Simulation summary

- C15 TiCo2 (Fd-3m), +3% uniaxial strain along [001]: optB88-vdW electronic DOS g(EF) 1.467 states/eV per atom
- BiSb3S6, sheet: PBE average nearest-neighbor distance ⟨dNN⟩ 2.515 angstrom, z_max − z_min of the atomic positions 6.074 angstrom, unit cell dimension a 3.864 angstrom, unit-cell edge length b 20.44 angstrom, average S-site bond length (first coordination sphere) 2.583 angstrom
- HfMoSe10, atomically thin sheet: PBEsol (remark: doubtful) electron work function 4.4 eV
- Ti7NiSi8 (Pm), -1.2% (001) biaxial strain: PBEsol average volume per atom 14 Å³/atom